Computed values

* wurtzite GaN [P63mc], germanium atom occupying a nitrogen lattice site, charge +1, spin 1, about C3v symmetry, nucleus: Ga with 4 N at 1.96 Å, 3.31 Å from the atom with the most spin: r2SCAN on HSE06 geometries ⁶⁹Ga quadrupole coupling constant 1.06 MHz, spin-up minus spin-down electron count in the atom's Voronoi cell -0.003 electrons